Computed values

Compound	System	Theory	Remark	Oxygen-17 quadrupolar coupling C_Q [MHz]
amorphous InGaZnO4 (a-InGaZnO4)	O atom (bonded to 1 In, 1 Ga and 1 Zn; to 1 In, 1 Ga and 2 Zn without the defect; 3.19 Å from the defect) at an O vacancy holding one H (charge -1; as H on metal; the missing O was bonded to 1 Ga and 2 Zn; nearest metals Ga at 1.7 Å, Zn at 1.9 Å, Zn at 2.1 Å, Ga at 3.2 Å and Ga at 3.6 Å)	LAK on r2SCAN geometries	such values missed their lab check; a learned potential made the glass; it may ionize in a larger cell; metals trap two of the electrons, and in HSE06 such forms are almost never as stable as charge +1	5.14